Simulation summary

r²SCAN gives amorphous Si0.7Hf0.3O2 on 4H-SiC (remark: a learned potential made the glass) a density of the insulating layer of 3.71 g/cm3 and an ε_inf (insulator) of 2.46.

r²SCAN predicts that an a-Nd0.6Hf0.4O1.7/4H-SiC gate stack (remark: a learned potential made the glass) has a density of the insulating layer of 7.60 g/cm3 and an ε_inf (insulator) of 4.06.

r²SCAN gives amorphous Y0.9In0.1O1.5 on 4H-SiC (remark: a learned potential made the glass) a density of the insulating layer of 5.09 g/cm3 and an ε_inf (insulator) of 3.79.

r²SCAN gives an a-Ta0.6Zr0.4O2.3/4H-SiC gate stack (remark: a learned potential made the glass) a density of the insulating layer of 6.41 g/cm3 and an ε_inf (insulator) of 4.08.

r²SCAN gives amorphous Al0.7Si0.3O1N0.43 on GaN (remark: a learned potential made the glass) a density of the insulating layer of 2.69 g/cm3 and an ε_inf (insulator) of 2.88.

r²SCAN predicts that an a-Hf0.7Mg0.3O1.7/GaN gate stack (remark: a learned potential made the glass) has a density of the insulating layer of 8.00 g/cm3 and an ε_inf (insulator) of 3.91.

r²SCAN predicts that an a-Ca0.5Zr0.5O1.09N0.27/4H-SiC gate stack (remark: a learned potential made the glass) has a density of the insulating layer of 4.04 g/cm3 and an ε_inf (insulator) of 4.20.

r²SCAN gives an a-Al0.6Hf0.4O1.7/GaN gate stack (remark: a learned potential made the glass) a density of the insulating layer of 5.74 g/cm3 and an ε_inf (insulator) of 3.25.